Within r²SCAN+rVV10 shifted to the HSE06 gap, NpBr$_{2}$Cl$_{2}$ (Cmmm) is found to have a refractive index at long wavelengths of 1.95, an electronic permittivity of 3.79, a refractive index at 589 nm of 2.03, a birefringence at long wavelengths of 0.326, a birefringence at 589 nm of 0.391 and an onset of direct absorption at 1 per μm of 2.93 eV.
Within r²SCAN+rVV10 shifted to the HSE06 gap, Tl$_{4}$Mg$_{3}$Cl$_{10}$ (thallium magnesium chloride) (I4/mmm) is found to have a refractive index at long wavelengths of 1.92, an electronic permittivity of 3.69, a refractive index at 589 nm of 1.97, a birefringence at long wavelengths of 0.007, a birefringence at 589 nm of 0.007 and a Abbe number of 29.
Within r²SCAN+rVV10 shifted to the HSE06 gap, C$_{6}$HOF$_{5}$ (P2$_{1}$/c) is found to have a refractive index at long wavelengths of 1.66, an electronic permittivity of 2.76, a refractive index at 589 nm of 1.69, a birefringence at long wavelengths of 0.250, a birefringence at 589 nm of 0.273 and a Abbe number of 28.
BiInSe3 (R3m) was studied in r²SCAN+rVV10 shifted to the HSE06 gap, where its refractive index at long wavelengths equals 3.58, its electronic permittivity equals 12.9, its refractive index at 589 nm equals 4.90, its birefringence at long wavelengths equals 0.009, its birefringence at 589 nm equals 0.162 and its onset of direct absorption at 1 per μm equals 1.46 eV.
layered double perovskite La$_{2}$CuSnO$_{6}$ was studied in r²SCAN shifted to the HSE06 gap, where its refractive index at long wavelengths equals 2.09, its electronic permittivity equals 4.36, its refractive index at 589 nm equals 2.16, its birefringence at long wavelengths equals 0.156, its birefringence at 589 nm equals 0.217 and its Abbe number equals 18.
SrTaO$_{2}$N (Pc) was studied in r²SCAN shifted to the HSE06 gap, where its refractive index at long wavelengths equals 2.38, its electronic permittivity equals 5.67, its refractive index at 589 nm equals 2.53, its birefringence at long wavelengths equals 0.146, its birefringence at 589 nm equals 0.221 and its onset of direct absorption at 1 per μm equals 2.93 eV.
Within r²SCAN+U+rVV10 shifted to the HSE06 gap, C$_{12}$H$_{18}$MnO$_{14}$S$_{2}$ (P-1) is found to have a refractive index at long wavelengths of 1.73, an electronic permittivity of 2.98, a refractive index at 589 nm of 1.77, a birefringence at long wavelengths of 0.391, a birefringence at 589 nm of 0.436 and a Abbe number of 22.
Li6Pb2O7 (P-1) was studied in r²SCAN shifted to the HSE06 gap, where its refractive index at long wavelengths equals 1.95, its electronic permittivity equals 3.80, its refractive index at 589 nm equals 2.03, its birefringence at long wavelengths equals 0.101, its birefringence at 589 nm equals 0.121 and its Abbe number equals 13.
Within r²SCAN shifted to the HSE06 gap, LaZr$_{9}$O$_{20}$ (lanthanum zirconium oxide) (P1) is found to have a refractive index at long wavelengths of 2.18, an electronic permittivity of 4.74, a refractive index at 589 nm of 2.28, a birefringence at long wavelengths of 0.170, a birefringence at 589 nm of 0.288 and an onset of direct absorption at 1 per μm of 2.37 eV.
Tl$_{2}$Ag$_{2}$ThTe$_{4}$ (thallium silver thorium telluride) (C2/m) was studied in r²SCAN+rVV10 shifted to the HSE06 gap, where its refractive index at long wavelengths equals 3.21, its electronic permittivity equals 10.3, its refractive index at 589 nm equals 4.01, its birefringence at long wavelengths equals 0.078, its birefringence at 589 nm equals 0.104 and its onset of direct absorption at 1 per μm equals 1.77 eV.
Within r²SCAN shifted to the HSE06 gap, La$_{2}$BiRhO$_{6}$ (lanthanum bismuth rhodium oxide) (P2$_{1}$/c) is found to have a refractive index at long wavelengths of 2.46, an electronic permittivity of 6.06, a refractive index at 589 nm of 2.64, a birefringence at long wavelengths of 0.094, a birefringence at 589 nm of 0.121 and an onset of direct absorption at 1 per μm of 2.76 eV.
CsRb3H4 (I4/mmm) was studied in r²SCAN+rVV10 shifted to the HSE06 gap, where its refractive index at long wavelengths equals 1.64, its electronic permittivity equals 2.69, its refractive index at 589 nm equals 1.69, its birefringence at long wavelengths equals 0.002, its birefringence at 589 nm equals 0.002 and its Abbe number equals 16.